First-principles data

Compound & Symmetry & Case & Functional & Remark & Result \\
\hline
NbWMo2 & Cmmm & (010) surface, 4.5 Å film & DFT-PBE & doubtful: it includes the strain energy of another functional's geometry & surface energy 2.77 J/m² \\
rock-salt CaO & Fm-3m & (001) surface, 14.5 Å film & DFT-PBE & - & mean distance to the nearest neighbour 2.386 Å; distance between the film's outermost nuclei 12.04 Å; shortest distance between two atoms 2.366 Å \\
Cu5 Ni2 (100) surface & No. 12 & 8.2 Å thin film & DFT-PBEsol & - & density of states within about 0.2 eV of the Fermi level 0.686 states/eV per atom \\
InBTeF4 & F-43m & (110) surface, 5.4 Å film & DFT-PBE & doubtful: the cells may differ in a second way, such as a distortion that only some of them made, so their differences needn't come from the stated change & ionization potential 7.88 eV \\
Co1 Ga5 Y1 & No. 123 & neutral Ga antisite on the Y site (Ga$_{Y}$), 28-site supercell, all Δμ = 0 relative to the elemental phases & SevenNet-0 (machine-learned potential) & - & defect formation energy 2.66 eV \\
TiMoS2Se2 & P3m1 & neutral Mo vacancy, 24-atom cell, from the pure elements & r2SCAN+rVV10 & doubtful: it includes the strain energy of another functional's geometry & defect formation energy 5.63 eV \\
C2 Ga1 Nb1 (10$\bar{1}$0) surface & No. 186 & 5.9 Å thin film & HSE06@PBE & - & calculated smallest direct gap 0.607 eV \\
ordered Cd$_{0.5}$Hg$_{0.5}$Te (11$\bar{2}$0) surface & No. 160 & 4.7 Å thin film & rSCAN & - & calculated smallest direct gap 1.830 eV \\
N1 Nb1 Ta1 & No. 129 & O-for-N substitution (O$_{N}$), 1 of 8 replaced & DFT-PBEsol & - & lattice constant a 3.120 Å; lattice constant c 7.944 Å; mean distance from the doped site to its 6 nearest neighbours 2.281 Å; change in volume per atom 0.265 % \\
Li2 Nb1 O6 Ta1 & No. 146 & Zn-for-Li substitution (Zn$_{Li}$) (site 1 of 2), 1 of 8 replaced & DFT-PBEsol & - & calculated widest gap near the Fermi level 3.133 eV; calculated gap between filled and empty levels 0.000 eV \\
Ga1 In2 P3 & No. 156 & neutral In antisite on the Ga site (In$_{Ga}$), 24-site supercell, all Δμ = 0 relative to the elemental phases & MACE-MPA-0+D3(BJ) (machine-learned potential) & - & defect formation energy 0.29 eV \\
Al2 Ga1 In1 N4 & No. 82 & - & DFT-PBE & - & calculated smallest direct gap 1.928 eV \\